DFT results

compound; space group; system; method; remark; result; experimental value
CrVO4-type PVO4; Cmcm; -; GGA-PBE; not the ground state; lowest q = 0 optical phonon frequency ν_opt (minus sign if imaginary) 185.0 cm^-1; -
cubic CdGa4O8Sn; #216; -; MACE-MPA-0 (machine-learned potential); -; lowest q = 0 optical phonon frequency ν_opt (minus sign if imaginary) 108.9 cm^-1; -
Al4P3N; P-43m; -; GGA-PBEsol; -; lowest q = 0 optical phonon frequency ν_opt (minus sign if imaginary) 145.1 cm^-1; -
GeSe; -; atomically thin sheet; PW91; -; lowest q = 0 optical phonon frequency ν_opt (minus sign if imaginary) 67.38 cm^-1; -
cubic CaO3Ti; -; -; GGA-PBEsol; -; "lowest q = 0 optical phonon frequency ν_opt (minus sign if imaginary) -136.1 cm^-1; orientationally averaged electronic relative permittivity ε_r,∞ 6.315"; CaO3Ti (Pnma): electronic permittivity 6 (square of refractive index)
gamma-Ge3N4; #227; -0.75% biaxial strain in the (001) plane; GGA-PBEsol; -; lowest q = 0 optical phonon frequency ν_opt (minus sign if imaginary) 147.5 cm^-1; -
trigonal Al3P2Sb; #156; -; GGA-PBE; -; lowest q = 0 optical phonon frequency ν_opt (minus sign if imaginary) 62.54 cm^-1; -
cubic fluorite O2Sn; -; -; PET-OMat-S (machine-learned potential); -; lowest q = 0 optical phonon frequency ν_opt (minus sign if imaginary) 284.1 cm^-1; -
rutile O2Ti; -; +1% biaxial strain in the (001) plane; LDA; -; "lowest q = 0 optical phonon frequency ν_opt (minus sign if imaginary) 106.6 cm^-1; orientationally averaged electronic relative permittivity ε_r,∞ 7.979; direction-averaged n(0) 2.825; signed birefringence (n_ε − n_ω) 0.273"; unstrained O2Ti (rutile, P42/mnm): electronic permittivity 7.3 (square of refractive index), refractive index 2.75 (mean index), size of the birefringence 0.287 (mean value)
rhombohedral Co4GaMn2Si; #166; -; MACE-MPA-0 (machine-learned potential); -; lowest q = 0 optical phonon frequency ν_opt (minus sign if imaginary) 133.4 cm^-1; -
HfTi2RuO8; Pm; -; MACE-MPA-0 (machine-learned potential); -; lowest q = 0 optical phonon frequency ν_opt (minus sign if imaginary) -160.1 cm^-1; -
orthorhombic O6Pb2ScTa; #25; +1% biaxial strain in the (001) plane, other dimensions held; GGA-PBEsol; -; "lowest q = 0 optical phonon frequency ν_opt (minus sign if imaginary) -97.33 cm^-1; orientationally averaged electronic relative permittivity ε_r,∞ 6.391; direction-averaged n(0) 2.528"; unstrained O6Pb2ScTa (perovskite): refractive index 2.489 (single crystal, at 590 nm, prism critical angle)
cubic HfNiSi; #216; -; SCAN; -; lowest q = 0 optical phonon frequency ν_opt (minus sign if imaginary) 242.2 cm^-1; -
SSe3W2; -; atomically thin sheet; PET-OMAD-S (machine-learned potential); -; lowest q = 0 optical phonon frequency ν_opt (minus sign if imaginary) 104.7 cm^-1; -
cubic AlLaO3; #221; -; GGA-PBE; -; lowest q = 0 optical phonon frequency ν_opt (minus sign if imaginary) 134.6 cm^-1; -
InScO3; P63/mmc; -; GGA-PBEsol; -; lowest q = 0 optical phonon frequency ν_opt (minus sign if imaginary) 69.41 cm^-1; -